First-principles data

* SiF adlayer on the Si-terminated NbSi$_{2}$(10$\bar{1}$2) surface, periodic surface cell of 1.53 square nanometres: optB88-vdW//rev-vdW-DF2 (remark: not checked against measurements; the surface itself rearranges) coverage-dependent average formation energy per adsorbate, θ = 5.9 nm⁻², relative to HF, SiH$_{4}$ and H$_{2}$ in the gas phase -1.60 eV
* ZnMe2 adsorbed on hydroxylated monoclinic HfO2(-111), with 2.3 terminal OH and 2.3 bridging OH per nm², coverage 0.76 per nm², intact: ωB97M-V//r2SCAN+rVV10 (remark: not checked against measurements) binding energy to the surface (negative if bound) -1.15 eV
* Ru⁺ + Cl + 2e⁻ channel of gas-phase RuCl electron ionization: r2SCAN-D4//ωB97X-D3(BJ) (remark: not checked against measurements; an atom's spin-orbit lowering may be too small) thermodynamic energy threshold E$_{thr}$ at 0 K 11.27 eV
* amorphous SiBCN (hydrogen content 8 at.%, cell composition Si$_{28}$B$_{24}$N$_{54}$C$_{8}$H$_{10}$), reaction B-C + NH3 → B-NH2 + H-C of one molecule with one B-C bond, at one 1.72 Å bond picked for a low transition state, with the attacked B bonded to 1 N and 2 C, and the leaving C to 4 B at angles of 87°, 109° and 119° to the bond, with the molecule beside it, before it reacts: r2SCAN+rVV10 (remark: the glass is a bond-switching model) Bader charge on B at the site of attack 1.93 e, QTAIM charge of the leaving C atom -2.40 e, Bader charge of the nitrogen from the molecule -1.44 e, Bader charge on the transferred H atom 0.51 e
* Nb(110) whose terrace holds 0.8 F atoms per nm², etch step *NbF2 + *F → NbF3(g) (the Nb is an adatom, and takes F from the terrace), in-plane supercell area: 1.23 nm2: rev-vdW-DF2//r2SCAN+rVV10 (remark: not checked against measurements) surface reaction energy before product desorption 0.52 eV
* zinc-blende AlAs, indium dopant on an aluminum site (In$_\text{Al}$), charge-neutral: PBEsol (partly with r2SCAN force constants) + T-matrix and Boltzmann transport (remark: the same calculation in r2SCAN missed its lab check) defect concentration for a 10% reduction in lattice thermal conductivity at 300 K 3.8e+18 per cm³, defect concentration for a 50% reduction in lattice thermal conductivity at 300 K 8.1e+19 per cm³
* elementary step AlH$_{3}$Br* + ScBr$_{2}$* → AlH$_{2}$Br* + ScHBr$_{2}$* on Al/Sc-terminated Al$_{3}$Sc(111): harmonic transition-state theory on rev-vdW-DF2 (remark: this method missed its lab check on barriers; a lower minimum lies just before the saddle; further bonds break past the saddle) log10 of the site-normalized forward rate constant in s⁻¹ at unit coverages, 200 °C 13.0, log10 of the site-normalized forward rate constant in s⁻¹ at unit coverages, 300 °C 13.1, log10 of the site-normalized forward rate constant in s⁻¹ at unit coverages, 400 °C 13.1
* rutile GeO2 in P42/mnm, N on O's site next to interstitial H, charge +1, spin 1/2, about Cs symmetry, nucleus: O with 3 Ge at 1.89 to 1.92 Å and 1 H at 2.14 Å, 2.67 Å from the atom with the most spin, mean of 2 alike: DFT-HSE06 isotropic part of the ¹⁷O hyperfine tensor -7.56 MHz, anisotropic ¹⁷O hyperfine coupling constant b (A∥ = a + 2b) -3.77 MHz, quadrupolar coupling constant χ of oxygen-17 7.75 MHz, electric field gradient asymmetry parameter 0.12, Voronoi spin population of the atom 0.020 electrons, N$_{s}$↑ − N$_{s}$↓ in the atom's PAW sphere 0.001 electrons